Simulation summary

Task: estimate the ωB97M-V//ωB97X-D3(BJ) result for the gas-phase dissociative ionization e⁻ + V(OH)4 → V(OH)3 + OH⁺ + 2 e⁻ (remark: not checked against measurements).
Answer: thermochemical threshold at 0 K 16.74 eV

Task: estimate the PBEsol + Boltzmann transport with a constant mean free path result for hexagonal NiPdSi (space group #189) (r2SCAN structure) (remark: not checked against measurements).
Answer: transverse ordinary magnetoresistance Δρ/ρ0 (three-axis mean, B × mean free path = 100 T·nm) 1.3 %, transverse ordinary magnetoresistance Δρ/ρ0 (three-axis mean, B × mean free path = 1000 T·nm) 47 %, orbital Δρ/ρ (B ∥ I, three-axis average, Bℓ = 100 T nm) 0.43 % and orbital Δρ/ρ (B ∥ I, three-axis average, Bℓ = 1000 T nm) 11 %